Crystal, Space group, System, Theory, Surface energy [J/m²]
Y3Si2, P4/mbm, (301) surface, r2SCAN, 1.32
wurtz-kesterite Li2ZnSnSe4, -, (032) surface, r2SCAN, 0.36